DFT results

PBEsol on HSE06 geometries predicts that Al(Ga)-Zn(Ga) in beta-gallium sesquioxide (charge +1, spin 1, on the Ga site with 4 O at a mean 1.84 Å and the Ga site with 6 O at a mean 2.00 Å, about C1 symmetry, nucleus: Ga with 4 O at 1.82 to 1.92 Å, 1.92 Å from the atom with the most spin) (remark: the isotropic part lacks core polarization) has a gallium-69 contact hyperfine constant of -26.5 MHz and an anisotropic part (A∥ − a_iso)/2 of the ⁶⁹Ga hyperfine interaction of -0.57 MHz.
HSE06 hybrid DFT gives In on Ga's site next to a vacancy of Ga in wurtzite GaN (P63mc) (charge -1, spin 1, about Cs symmetry, nucleus: Ga with 4 N at 1.85 to 1.98 Å, 3.3 Å from the atom with the most spin, mean of 2 alike) (remark: the isotropic part lacks core polarization) a gallium-69 contact hyperfine constant of -7.13 MHz and an anisotropic part (A∥ − a_iso)/2 of the ⁶⁹Ga hyperfine interaction of 0.33 MHz.
PBEsol on HSE06 geometries gives Sn on P's site in zinc-blende GaP (F-43m) (charge 0, spin 1/2, about C1 symmetry, nucleus: Ga with 3 P at 2.35 to 2.36 Å and 1 Sn at 2.52 Å, 2.52 Å from the atom with the most spin) (remark: the isotropic part lacks core polarization) a gallium-69 contact hyperfine constant of -31.0 MHz and an anisotropic part (A∥ − a_iso)/2 of the ⁶⁹Ga hyperfine interaction of -0.81 MHz.
PBEsol on HSE06 geometries predicts that Sn on Ga's site next to a vacancy of Ga in zinc-blende GaAs (F-43m) (charge 0, spin 1, about Cs symmetry, nucleus: Ga with 4 As at 2.44 to 2.47 Å, 2.44 Å from the atom with the most spin) (remark: probably depends on the cell's size; the isotropic part lacks core polarization) has a gallium-69 contact hyperfine constant of -9.45 MHz and an anisotropic part (A∥ − a_iso)/2 of the ⁶⁹Ga hyperfine interaction of 0.85 MHz.
r²SCAN on HSE06 geometries predicts that B(C)-Ga(Si) in 4H-carborundum (4H polytype, charge -1, spin 1/2, on the hexagonal site of Si and the quasi-cubic site of C, about Cs symmetry, nucleus: Ga with 3 C at 1.98 Å and 1 B at 2.12 Å, part of the defect, 2.12 Å from the atom with the most spin) (remark: the isotropic part lacks core polarization; in a test radical the isotropic part was over 25% off the all-electron value) has a gallium-69 contact hyperfine constant of 49.0 MHz and an anisotropic part (A∥ − a_iso)/2 of the ⁶⁹Ga hyperfine interaction of 76.9 MHz.